Simulation summary

r2SCAN gives an O atom (bonded to 4 In; 2.92 Å from the defect) at an O vacancy holding two H (charge +2; as one H on metal and a hydroxyl; the missing O was bonded to 2 In and 1 Ga; nearest metals Ga at 1.8 Å, In at 2.3 Å, In at 2.4 Å, Ga at 3.2 Å and In at 3.4 Å) in low-density a-InGaZnO4 (ρ = 5.24 g/cm³) (remark: not checked against measurements; a learned potential made the glass; without the cell's charged background, about 0.2 eV higher per unit of positive charge; with the core hole its sign may differ) an initial-state O 1s core-level shift (CLS) from the mean O binding energy in the defect-free film of 0.21 eV and an initial-state O 1s core-level shift (CLS) from the same atom's binding energy in the pristine structure of 0.20 eV.